Simulation summary

| compound | space group | method | result |
|---|---|---|---|
| CsVN2 | Fd-3m, No. 227 | r²SCAN | theoretical density 4.89 g/cc; cohesion energy 4.70 eV/atom |
| CsCu3S2 | P-3m1, No. 164 | r2SCAN+rVV10 | hole effective mass in the heaviest direction 2.24 m_e; separation ΔE between the top valence band and the next lower band at the hole band edge 0.00 eV; closest approach in energy of the next band to the lowest conduction band in the vicinity of the CBM 1.67 eV; minimum energy spacing between the highest and second-highest valence bands near the band edge 0.00 eV |